First-principles data

Within DFT (PBEsol), AgRuSc2C (P4/mmm, #123) is found to have a bulk elastic modulus of 141 GPa. NiAgLa2Sb2 (P-6m2, #187) was studied in r2SCAN meta-GGA, where its ρ0 × λ (∥ c) equals 37.45 10⁻¹⁶ Ω m². Cu3TaSe2STe (Cm) was studied in r2SCAN meta-GGA, where its relative permittivity εr (electronic contribution, averaged over directions) equals 6.883 and its polarization-averaged long-wavelength refractive index equals 2.623. Within r2SCAN meta-GGA, BiCsS2 (R3m, #160) is found to have an average volume per atom of 30.8 Å^3/atom. Al2InSc2N5 (C2/m, #12) (-1% biaxial strain in the (001) plane) was studied in r2SCAN meta-GGA, where its static dielectric constant equals 37.0. Within DFT (PBEsol), C2SiGe3 (Imm2, #44) is found to have an average volume per atom of 15.2 Å^3/atom. Within MACE-MPA-0 (machine-learned potential), Nb3TaAs2P2 (Cm, #8) is found to have a lowest ω_opt(Γ) (< 0 if imaginary) of 108.6 cm-1. Within HSE06+D3(BJ), β-GaS (P63/mmc) (-1.5% uniaxial strain along [0001]) is found to have a calculated band-gap energy of 2.30 eV. Experiment gives unstrained GaS (P63/mmc) a band gap of 2.53 eV. In2Sr4CaBaO2 (I4/mmm, #139) (+1.12% shear strain between [001] and [100]) was studied in r2SCAN meta-GGA, where its average distance from each atom to its closest neighbor equals 2.782 Å, its shortest Sr–neighbor distance in the first coordination shell equals 2.585 Å and its maximum distance from Sr to its first-shell neighbors equals 2.589 Å. Ag2B2SeTe3 (C2, #5) (+3% biaxial strain in the (001) plane) was studied in r2SCAN meta-GGA, where its static dielectric constant equals 11.8. Cr3Ti (Immm, #71) was studied in DFT-LDA, where its calculated band-gap energy equals 0.00 eV. LuNbAl4 (F-43m) was studied in MACE-MPA-0 (machine-learned potential) (remark: without LO-TO splitting), where its ω_max(Γ) equals 448 cm-1. Cd4PbSe5 (Imm2, #44) (+5.4% shear strain between [100] and [010]) was studied in DFT (PBEsol), where its lowest ω_opt(Γ) (< 0 if imaginary) equals 16.53 cm-1. LaCN2I (P21/m, #11) was studied in r2SCAN meta-GGA, where its static dielectric constant equals 15.6. PbSi2CGe2 (Imm2, #44) (on the lattice of SnSi2CGe2) was studied in rev-vdW-DF2, where its DOS within ~0.2 eV of EF equals 0.218 states/eV per atom. InLuSb2O8 (Cm, #8) was studied in r2SCAN+D3(BJ)-ATM, where its calculated band-gap energy equals 2.27 eV.